Within r2SCAN+U and HSE06, Ti$_{2}$O$_{2}$F$_{3}$ in Cc, monoclinic is found to have an electronic permittivity of 3.92, an ionic permittivity of 17.3, a refractive index of 1.98, a birefringence of 0.144, a reflectance below the gap of 0.108 and an electronic polarisability of 9.49 Å³ per formula unit.